DFT-HSE06 run on tetragonal Ba2CoLiN in P4/mmm finished: density of states within about 0.2 eV of the Fermi energy = 0.454 states/eV per atom, Voigt–Reuss–Hill shear modulus = 27.06 GPa, VRH-averaged elastic modulus E = 68.45 GPa, elastic modulus C11 = 85.97 GPa, elastic modulus C12 = 12.85 GPa, elastic modulus C13 = 14.10 GPa
DFT-r2SCAN run on orthorhombic CaSr2RhO5 in Immm finished: density of states within about 0.2 eV of the Fermi energy = 0.279 states/eV per atom